r2SCAN+rVV10 with HSE06 band edges predicts that Fm-3m PbS(110) on I4/mmm Bi2O2Se(103) has a valence-band edge of the film above that of the substrate of 0.85 eV.

HSE06 with spin–orbit coupling predicts that the In0.0625Al0.375Ga0.5625P/Al0.625Ga0.375As0.75P0.25 heterojunction grown on GaAs(001) has a conduction-band edge of the second layer above that of the first layer of 0.179 eV, a valence-band edge of the first layer above that of the second layer of -0.094 eV, a theoretical energy gap of the first layer of 1.829 eV and a theoretical energy gap of the second layer of 1.914 eV.